{"formula": "orthorhombic ZrP2", "sg": "#62", "xc": "r2SCAN meta-GGA", "shear modulus of elasticity [GPa]": 85, "Young's modulus (Y) [GPa]": 209}
{"formula": "cubic ZrNi4Cu", "sg": "#216", "xc": "r2SCAN meta-GGA", "shear modulus of elasticity [GPa]": 90, "Young's modulus (Y) [GPa]": 234}
{"formula": "Fe2Co13", "sg": "P-1", "xc": "r2SCAN meta-GGA", "shear modulus of elasticity [GPa]": 81, "Young's modulus (Y) [GPa]": 214}
{"formula": "Nb2AlSiAs2", "sg": "P-4m2", "xc": "r2SCAN meta-GGA", "shear modulus of elasticity [GPa]": 95, "Young's modulus (Y) [GPa]": 235}
{"formula": "orthorhombic Th5InAs4", "sg": "#63", "xc": "r2SCAN meta-GGA", "shear modulus of elasticity [GPa]": 47, "Young's modulus (Y) [GPa]": 121}
{"formula": "orthorhombic Gd3SiON3H2", "sg": "#36", "xc": "r2SCAN meta-GGA", "shear modulus of elasticity [GPa]": 53, "Young's modulus (Y) [GPa]": 137}
{"formula": "monoclinic Gd2Pd2O7", "sg": "#4", "xc": "r2SCAN meta-GGA", "shear modulus of elasticity [GPa]": 63, "Young's modulus (Y) [GPa]": 168}
{"formula": "ThPdAuSi2", "sg": "I-4m2", "xc": "r2SCAN meta-GGA", "shear modulus of elasticity [GPa]": 69, "Young's modulus (Y) [GPa]": 179}
{"formula": "rhombohedral Li3Ti3V5Co8Si8", "sg": "#160", "xc": "r2SCAN meta-GGA", "shear modulus of elasticity [GPa]": 120, "Young's modulus (Y) [GPa]": 296}
{"formula": "BaLaPt50", "sg": "R-3", "xc": "r2SCAN meta-GGA", "shear modulus of elasticity [GPa]": 41, "Young's modulus (Y) [GPa]": 115}
{"formula": "hexagonal KGa2W6N9", "sg": "#174", "xc": "r2SCAN meta-GGA", "shear modulus of elasticity [GPa]": 97, "Young's modulus (Y) [GPa]": 243}
{"formula": "orthorhombic Cs2AgI3", "sg": "#62", "xc": "r²SCAN+rVV10", "shear modulus of elasticity [GPa]": 6, "Young's modulus (Y) [GPa]": 15}
{"formula": "rhombohedral LiMgAl4V6O16", "sg": "#160", "xc": "r2SCAN meta-GGA", "shear modulus of elasticity [GPa]": 88, "Young's modulus (Y) [GPa]": 230}
{"formula": "SnS2", "sg": "Pnma", "xc": "r²SCAN+rVV10", "shear modulus of elasticity [GPa]": 26, "Young's modulus (Y) [GPa]": 67}
{"formula": "monoclinic Cs10AgCu4Nb4SbTe20", "sg": "#5", "xc": "r2SCAN meta-GGA", "shear modulus of elasticity [GPa]": 5, "Young's modulus (Y) [GPa]": 13}
{"formula": "CsHf2Zr2N5", "sg": "R-3m", "xc": "r²SCAN+rVV10", "shear modulus of elasticity [GPa]": 98, "Young's modulus (Y) [GPa]": 248}